First-principles data

compound	symmetry	functional	remark	result
Al1 As1 Se3	C2/m	r2SCAN+D3(BJ)	-	bulk modulus 22 GPa
ScAuPb	F-43m	DFT-r2SCAN	-	lattice constant a 6.583 Å; density 10.46 g/cm³; mean distance to the nearest neighbour 2.851 Å
V2Sn	I4/mmm	DFT-HSE06	-	lowest optical phonon at the zone centre (negative if imaginary) 181.1 cm⁻¹
Cl4 Cu1 Ga1	I-4	MACE-MPA-0 (machine-learned potential)	doubtful: it relaxed to a cell whose proportions differ from the given one's by over 8%; without LO-TO splitting	highest zone-center phonon frequency 326 cm-1